1. As2TeSe2 [C2/m]: a photovoltaic cell's simulation (drift-diffusion, with HSE06's gap and AMSET on r2SCAN's bands) power conversion efficiency (PCE) under sunlight 7.72 %, solar cell fill factor in sunlight 62 %, short-circuit responsivity under the solar spectrum 380 mA/W, open-circuit voltage (VOC) in sunlight 0.33 V
2. ordered InSb0.125P0.875 [No. 216]: r2SCAN+rVV10 mean atomic volume 26.5 Å³/atom